Simulation summary

According to HISS, BaCdOPo [P63mc] has a calculated bandgap energy of 1.77 eV.